WC predicts that the (101) surface of Ca2MgCu4 [I4/mcm] (15.0 Å film) has a vacuum work function of 3.0 eV. r²SCAN+rVV10 predicts that a substitutional tantalum impurity at the bismuth site in rhombohedral BFO (1 out of 8) has a substitution energy E_sub of -2.9 eV. HSE06 predicts that the (010) facet of MgCoAs [Pnma] (5.9 Å thick film) has a vacuum work function of 4.4 eV. LDA gives Cd3ZnSTe3 [R3m] (remark: doubtful: the gap is so narrow that the bands may be inverted) a hole effective mass mh* harmonically averaged over directions of 0.094 mₑ. r2SCAN gives Mn4Al3 [I4/mmm] an atomic volume of 12 Å^3/atom. HSE06 predicts that the (010) surface of AgHgSI [P212121] (11.3 Å film) has a theoretical minimum vertical band gap of 2.761 eV. r²SCAN+D4 predicts that Cd4Se3Te [P-4m2] has a theoretical largest gap near EF of 0.906 eV and a theoretical gap between the highest occupied and lowest unoccupied levels of 0.906 eV. PBEsol gives a substitutional zinc impurity at the magnesium site in MgTiFe4 [F-43m] (1 out of 4) (remark: doubtful) a substitution energy E_sub of -0.2 eV. HSE06 predicts that Ba2Pt4AsP [F222] has a mean density of states in a window of roughly ±0.4 eV centred on EF of 0.269 states/eV per atom and a ΔH_mix relative to BaPt2P (I41/amd) and BaPt2As (I41/amd) of -7.766 meV/atom. LDA gives the (100) facet of UFe2Si2 [I4/mmm] (7.8 Å thick film) (remark: doubtful) a magnetic moment of 0.1 μB per atom. HSE06 predicts that NaFeGe2O6 pyroxene (remark: not the ground state) has a magnetic moment of 0.5 μB per atom. r2SCAN gives Cd substituting for Sc in LaScTl2Se4 [P2/m] (1 in 4) a substitution energy E_sub of 4.0 eV. r2SCAN gives the (100) surface of Ba6Mg5Ag [Cmmm] (9.0 Å film) a vacuum work function of 2.5 eV. HSE06 gives Ni substituting for Co (next to 8 Si) in MoCo3Si5 [I-4m2] (1 in 12) a mean density of states in a window of roughly ±0.4 eV centred on EF of 0.176 states/eV per atom. PBEsol predicts that As substituting for S (site 1 of 3) in La3CrAlS7 [P63] (1 in 14) (remark: doubtful: the moment doesn't fit the electron count, so bands are partly filled on this k-mesh) has a net spin magnetisation per cell of 6.5 Bohr magnetons and a largest single-site spin moment (m_max) of 2.838 Bohr magnetons. HSE12s predicts that a substitutional palladium impurity at the nickel site in nickel monosilicide [Pmmn] (1 out of 16) has a mean density of states in a window of roughly ±0.4 eV centred on EF of 0.205 states/eV per atom. r2SCAN predicts that Th4N2Bi2SO [C222] has a transverse wave speed cT in a polycrystalline solid of 1.758 km/s and a Debye temperature ΘD from the average sound velocity of 205.2 K. LDA gives As substituting for C in LaCO [C2/m] (1 in 8) (remark: doubtful: it includes the strain energy of another functional's geometry) a substitution energy E_sub of 1.9 eV. PBEsol predicts that Nb2Mn3Ge [R-3m] has a cell parameter a of 4.814 Å and a lattice parameter c of 11.97 Å. PBEsol+D3(BJ) predicts that a substitutional bromine impurity at the nitrogen site (site 2 of 2) in anti-bixbyite magnesium nitride (1 out of 16) (remark: doubtful: it includes the strain energy of another functional's geometry) has a substitution energy E_sub of 3.7 eV. HSE06 gives the (100) facet of La3Cu [Imm2] (7.2 Å thick film) (remark: doubtful: it includes the strain energy of another functional's geometry) a γ_surf of 0.8 J/m^2. r2SCAN predicts that a substitutional arsenic impurity at the tellurium site (next to 1 Au and 2 Sb) in BaAuSbTe3 [P21/m] (1 out of 12) (remark: doubtful: the cells may differ in a second way, such as a distortion that only some of them made, so their differences needn't come from the stated change) has a lattice parameter c of 10.12 Å and a relative variation of the volume per atom of 1.460 %. HSE06 gives a neutral bismuth interstitial in Zr8Bi [I4/mmm] (27-atom supercell) a mean density of states in a window of roughly ±0.4 eV centred on EF of 0.796 states/eV per atom. r2SCAN predicts that RbKPtTe2 [Imm2] has a VRH shear modulus G of 10.52 GPa, a Hill-averaged Young's modulus of 27.70 GPa, a VRH Poisson's ratio of 0.316, a longitudinal wave velocity of the polycrystalline aggregate of 2.646 km/s, a transverse wave speed cT in a polycrystalline solid of 1.372 km/s and a Debye temperature ΘD from the average sound velocity of 140.9 K.